Calculated properties

* Au1 C2 P1 Ta4 (P-6m2), neutral Au_Ta defect (site 1 of 2), 32-atom simulation cell, with respect to the elemental phases: r²SCAN formation enthalpy 5.49 eV
* Br1 Eu1 I1 (Pnma), neutral V_Br defect, 24-atom simulation cell, with respect to the elemental phases: HSE (remark: doubtful: it includes the strain energy of another functional's geometry) formation enthalpy 3.62 eV
* GaAl6BN8 (F-43m), neutral Ga interstitial, 32-atom cell, from the pure elements: MACE-MPA-0 (machine-learned potential) formation enthalpy 3.83 eV
* Ga2 In2 S5 Se1 (C2), neutral V_S defect (site 2 of 3), 30-atom simulation cell, with respect to the elemental phases: HSE (remark: doubtful: it includes the strain energy of another functional's geometry) formation enthalpy 3.00 eV